First-principles data

hydroxylated (101) face of α-cristobalite SiO$_2$ with 4.9 OH nm⁻² present as single silanols, band of the bend of OH bonded to Si (mixed with the Si-O stretch of OH bonded to Si; motion of the slab's own bonds; one mode per cell) at the reacting site before the step O-MoCl3(OH)* + H2O → O-MoCl2(OH)2* + HCl (earlier: MoCl5 binds at O-H and loses Cl as HCl, then H2O replaces the grafted group's Cl with OH, releasing HCl), slab model with a cell area of 1.6 nm²
functional: r2SCAN+rVV10
remark: not checked against measurements
infrared intensity (per cell, field normal to the surface): 30 km/mol